r²SCAN run on amorphous InGaZnO4 (cooled at 270 K/ps), O atom (of a hydroxyl; neighbours Zn at 2.08 Å (which has 5 O), Zn at 2.11 Å (4 O), In at 2.19 Å (5 O); H at 0.975 Å; 0.98 Å from the defect) at interstitial H (charge +1; as a hydroxyl; nearest metals Zn at 2.5 Å, Zn at 2.5 Å, In at 2.7 Å, Ga at 3.0 Å and Ga at 3.0 Å) (remark: not checked against measurements; a learned potential made the glass; without the cell's charged background, about 0.2 eV higher per unit of positive charge; with the core hole its sign may differ) finished: initial-state O 1s binding-energy shift (relative to its element's mean in the defect-free film) = 1.20 eV, initial-state O 1s binding-energy shift (relative to the same atom without the defect) = 1.99 eV